Calculated properties

cubic Laves phase MgCu<sub>2</sub> by HSE06 (remark: not checked against measurements) => G/A (ballistic) across (001) 0.961 ×10¹⁵ S/m², G/A (ballistic) across (110) 0.990 ×10¹⁵ S/m², G/A (ballistic) across (111) 0.937 ×10¹⁵ S/m², mean ballistic G/A, averaged over all planes 0.970 ×10¹⁵ S/m²
Lu4Ni13C4 in Cmmm, r2SCAN structure, axes c < a < b by LAK => G/A (ballistic) across (111) 0.279 ×10¹⁵ S/m²